Computed values

formula; symmetry; case; functional; remark; A_iso(⁵¹V) [MHz]; b(⁵¹V) (A_∥ = a + 2b) [MHz]
4H-silicon carbide; P6₃mc; substitutional vanadium on the Si site adjacent to H in an interstitial position, 4H polytype, charge 0, spin 1, on the quasi-cubic site of Si, about Cs symmetry, nucleus: V with 1 H at 1.74 Å and 5 C at 1.97 to 2.54 Å, part of the defect and with the most spin; hybrid DFT (HSE06); "transition-metal guests' couplings missed their lab check; the orbital term is left out, and may be large"; -102; 41.9